Simulation summary

AbA/CaC/AcA/CaC/AbA-stacked 5-layer WSe2, sites lettered from the bottom, anions in capitals by rev-vdW-DF2 (remark: not checked against measurements) -> separation of the closest atomic planes of layers 1 and 2 (numbered bottom to top) 3.186 angstrom, separation of the closest atomic planes of layers 2 and 3 (numbered bottom to top) 3.179 angstrom, separation of the closest atomic planes of layers 3 and 4 (numbered bottom to top) 3.179 angstrom, separation of the closest atomic planes of layers 4 and 5 (numbered bottom to top) 3.186 angstrom
a 4-layer stack of WS2 in AbA CaC AcA CbC stacking, sites lettered from the bottom, anions in capitals by optB86b-vdW (remark: not checked against measurements) -> separation of the closest atomic planes of layers 1 and 2 (numbered bottom to top) 3.067 angstrom, separation of the closest atomic planes of layers 2 and 3 (numbered bottom to top) 3.073 angstrom, separation of the closest atomic planes of layers 3 and 4 (numbered bottom to top) 3.067 angstrom
a 4-layer stack of BN in Ab Ca Bc Cb stacking, sites lettered from the bottom, anions in capitals by rev-vdW-DF2 (remark: not checked against measurements) -> separation of the closest atomic planes of layers 1 and 2 (numbered bottom to top) 3.273 angstrom, separation of the closest atomic planes of layers 2 and 3 (numbered bottom to top) 3.260 angstrom, separation of the closest atomic planes of layers 3 and 4 (numbered bottom to top) 3.285 angstrom
5-layer-thick MoS2 nanosheet stacked in the order AbA, BaB, AbA, BaB, AbA, sites lettered from the bottom, anions in capitals by DFT (LDA) (remark: not checked against measurements) -> separation of the closest atomic planes of layers 1 and 2 (numbered bottom to top) 2.924 angstrom, separation of the closest atomic planes of layers 2 and 3 (numbered bottom to top) 2.931 angstrom, separation of the closest atomic planes of layers 3 and 4 (numbered bottom to top) 2.931 angstrom, separation of the closest atomic planes of layers 4 and 5 (numbered bottom to top) 2.924 angstrom
stack of MoS2, WS2 and WS2 (bottom to top) in AbA BcB CbC stacking, sites lettered from the bottom, anions in capitals, strained to a common lattice by DFT (LDA) (remark: not checked against measurements) -> separation of the closest atomic planes of layers 1 and 2 (numbered bottom to top) 2.918 angstrom, separation of the closest atomic planes of layers 2 and 3 (numbered bottom to top) 2.946 angstrom
4-layer MoSe2 slab with the stacking sequence AbA BcB CbC BcB, sites lettered from the bottom, anions in capitals by rev-vdW-DF2 (remark: not checked against measurements) -> separation of the closest atomic planes of layers 1 and 2 (numbered bottom to top) 3.154 angstrom, separation of the closest atomic planes of layers 2 and 3 (numbered bottom to top) 3.164 angstrom, separation of the closest atomic planes of layers 3 and 4 (numbered bottom to top) 3.163 angstrom